Computed values

Sr₂ZnF₆ in P2₁/c
functional: r2SCAN
mean Bader basin volume (Sr): 16.4 Å³
mean Bader basin volume (Zn): 8.2 Å³
mean Bader basin volume (F): 15.3 Å³

La3Cu3Si in C2/m
functional: r2SCAN
mean Bader basin volume (La): 25.5 Å³
mean Bader basin volume (Cu): 22.2 Å³
mean Bader basin volume (Si): 23.5 Å³

Ag₂Mo₃O₉(SeO₃) in P2₁/c
functional: r2SCAN
mean Bader basin volume (Ag): 18.0 Å³
mean Bader basin volume (Mo): 9.5 Å³
mean Bader basin volume (Se): 14.6 Å³
mean Bader basin volume (O): 14.4 Å³

Pt₅CuZn₆ in P2/m
functional: r2SCAN
mean Bader basin volume (Pt): 18.5 Å³
mean Bader basin volume (Cu): 12.2 Å³
mean Bader basin volume (Zn): 10.5 Å³